MgZn3Se3Te (space group P3m1) by PBEsol (remark: without LO-TO splitting) -> highest optical phonon frequency at Γ 302 1/cm
hexagonal Ca₃BAsO₃ (space group #194) by HSE06 -> theoretical bandgap energy 3.05 eV
cubic Cu₆In₂N (space group #225) by r2SCAN (remark: doubtful: two programs disagree under PBEsol; without LO-TO splitting) -> highest optical phonon frequency at Γ 378 1/cm
monoclinic InScGaAl₂N₅ (space group #8) by PBEsol -> mean atomic volume 12.3 Å³/atom
Ti2AgAl3 (space group Cmmm), +0.75% biaxial strain in the (010) plane by TM -> density of states within about 0.2 eV of the Fermi energy 0.493 states/eV per atom, E(ε) − E(0) 1.015 meV per atom, direction-averaged in-plane stress σip (positive for tension) 1.534 GPa
orthorhombic MgAl₂O₄ (space group #63), +2.25% uniaxial strain along [100], other dimensions held by HISS -> theoretical smallest valence-to-conduction band gap at the same k-point 8.264 eV
orthorhombic SrNiSn₃ (space group #42) by r2SCAN -> density of states within about 0.4 eV of the Fermi energy 0.349 states/eV per atom
In4NP3 (space group R3m), +3% biaxial strain in the (0001) plane by HSEsol -> mean atomic volume 23.3 Å³/atom
Cs3RbTe2 (space group P-4m2), -0.75% biaxial strain in the (001) plane by r2SCAN -> static k value 5.8
cubic TiCu₂ (space group #227) by r2SCAN -> net magnetic moment μ 0.65 μB per atom
orthorhombic NbAuLi (space group #67) by HSE06 -> mean atomic volume 16.9 Å³/atom
rhombohedral Pb₃SnTe₄ (space group #166) by optB86b-vdW (remark: doubtful) -> CBM effective mass 0.13 m0